crystal; symmetry; theory; result
Rh5MgSc2Si2; P4/mbm; r²SCAN; "V_zz(Sc) -2.11 ×10²¹ V/m²; asymmetry parameter of the electric field gradient at Sc 0.34; Sc quadrupolar coupling constant C_Q (absolute value) 11.2 MHz; highest nuclear quadrupole resonance frequency of scandium 2.38 MHz; V_zz(Mg) 0.02 ×10²¹ V/m²; V_zz(Si) -1.64 ×10²¹ V/m²"
InBrF2; C2/m; r²SCAN+rVV10; "effective hole mass 3° away from the [10−1] direction 1.2 m_e; effective hole mass 2° away from the [101] direction 4.4 m_e"